Calculated properties

* H* on O-precovered, Si-terminated tetragonal WSi2(112) (7.2 O/nm²), surface cell area 1.24 nm²: rev-vdW-DF2 (remark: the surface itself rearranges; the layer rearranges into a lower form than its reference; the search may have missed a lower arrangement of the layer; may include a further rebuilding of the surface) minimum adsorbate–surface H–Si distance 1.50 angstrom